gas-phase dissociative electron attachment e⁻ + SH(OMe) → SH + OCH3⁻ / r2SCAN-D4//ωB97X-D3(BJ) (remark: not checked against measurements) / 0 K thermochemical limit for the reaction 0.91 eV
the gas-phase dissociative electron attachment e⁻ + GeH3(NiPr2) → GeH3 + NiPr2⁻ / r2SCAN-D4//ωB97X-D3(BJ) (remark: not checked against measurements) / 0 K thermochemical limit for the reaction 1.96 eV
the gas-phase dissociative electron attachment e⁻ + Mg(NH2)(NEtMe) → Mg(NH2) + NEtMe⁻ / ωB97M-V//ωB97X-D3(BJ) (remark: not checked against measurements) / 0 K thermochemical limit for the reaction 2.45 eV
the gas-phase ion-pair formation e⁻ + SF4Br → SF4⁺ + Br⁻ + e⁻ / r2SCAN-D4//ωB97X-D3(BJ) (remark: not checked against measurements; a species has a lower, rearranged form; the neutral has a lower form) / 0 K thermochemical limit for the reaction 7.80 eV
the gas-phase dissociative ionization e⁻ + GeMe3(OMe) → GeMe2(OMe)⁺ + CH3 + 2 e⁻ / B2GP-PLYP-D3(BJ)//ωB97X-D3(BJ) (remark: not checked against measurements) / 0 K thermochemical limit for the reaction 9.63 eV
gas-phase electron-impact ion-pair formation e⁻ + (NbCl$_{5}$)2 → NbCl$_{5}$⁺ + NbCl$_{5}$⁻ + e⁻ / PBE0-D3(BJ)//ωB97X-D3(BJ) (remark: not checked against measurements) / 0 K thermochemical limit for the reaction 7.46 eV
NH$_{2}$⁻ + Zr(NH$_{2}$)$_{2}$ fragmentation channel in DEA to gaseous Zr(NH$_{2}$)$_{3}$ / PBE0-D3(BJ)//ωB97X-D3(BJ) (remark: not checked against measurements; a ground state's spin is unsure) / 0 K thermochemical limit for the reaction 3.90 eV
gas-phase dissociative ionization e⁻ + TiF3(NMe2) → TiF2(NMe2) + F⁺ + 2 e⁻ / PBE0-D3(BJ)//ωB97X-D3(BJ) (remark: not checked against measurements) / 0 K thermochemical limit for the reaction 23.14 eV
gas-phase dissociative ionization e⁻ + SnMe3(NCO) → SnMe2(NCO)⁺ + CH3 + 2 e⁻ / B2GP-PLYP-D3(BJ)//ωB97X-D3(BJ) (remark: not checked against measurements) / 0 K thermochemical limit for the reaction 9.84 eV
dissociative ionization of gaseous CHF$_{2}$CH$_{2}$ to CHF$_{2}$⁺ + CH$_{2}$ + 2e⁻ by electron impact, parent molecule: 2,2-difluoroethyl radical / PBE0-D3(BJ)//ωB97X-D3(BJ) (remark: not checked against measurements) / 0 K thermochemical limit for the reaction 13.09 eV
the gas-phase dissociative ionization e⁻ + Si(iPr)Cl3 → SiCl3⁺ + iPr + 2 e⁻ / B2GP-PLYP-D3(BJ)//ωB97X-D3(BJ) (remark: not checked against measurements) / 0 K thermochemical limit for the reaction 11.52 eV
gas-phase dissociative ionization e⁻ + GaMeF → GaMe⁺ + F + 2 e⁻ / PBE0-D3(BJ)//ωB97X-D3(BJ) (remark: not checked against measurements) / 0 K thermochemical limit for the reaction 11.73 eV